Simulation summary

Calculations on the TiNbSi2(1 0 0) surface in Immm, orthorhombic (thickness t = 3.6 Å) with PBE yield a work function Φ of 3.61 eV.

With LDA, we obtain for a sheet of HfSeTe in P3m1 (1 layer) (remark: doubtful) a work function Φ of 4.97 eV.

With vdW-DF-cx, we obtain for the (11-20) surface of RhCo in P-6m2 (5.2 Å film) a work function Φ of 4.36 eV.

Calculations on the (10-10) surface of CoNi2Al3 in P-3m1 (14.0 Å film) with r2SCAN+rVV10 yield a work function Φ of 4.51 eV.

With LDA, we obtain for the HfWO4(0 1 0) surface in Cmmm, orthorhombic (thickness t = 3.5 Å) a work function Φ of 4.91 eV.

Calculations on the (110) surface of LiPd2Cu in Fm-3m (4.2 Å film) with PBE yield a work function Φ of 4.35 eV.

Calculations on a (110) thin film of SnSe (around 11 angstroms thick, outermost selenium swapped out for sulfur) with PW91 (remark: doubtful: the k-mesh, or the interpolation on it, may be too coarse) yield a work function Φ of 4.05 eV.

Calculations on the (010) surface of ZrNiSi2 in Pmn21 (11.4 Å film) with PBE yield a work function Φ of 3.41 eV.

Calculations on a (100) film of Tl2PbSnTe4 (about 7 Å thick ({0001} on the underlying hexagonal axes), with In for the outermost Tl) with PBEsol yield a work function Φ of 4.39 eV.

Calculations on the SmCd(1 1 0) surface in Pm-3m, cubic (thickness t = 5.5 Å) with PBEsol yield a work function Φ of 2.83 eV.

Calculations on a (110) thin film of NiAl (around 14 angstroms thick, outermost aluminum swapped out for iron) with PBE yield a work function Φ of 4.70 eV.

Calculations on the ZnTi4As4Se(0 0 1) surface in I4/mmm, tetragonal (thickness t = 5.1 Å) with PBEsol yield a work function Φ of 4.34 eV.